Q: What does r²SCAN give for Mg₃Ag₄Zn₂ (space group C2/m)?
A: The 4d orbital population per Ag atom (occupied states) is 9.9, the silver 4d band centre (filled states only, Fermi level at zero) is -5.40 eV, the 3d orbital population per Zn atom (occupied states) is 10 and the zinc 3d band centre (filled states only, Fermi level at zero) is -7.60 eV.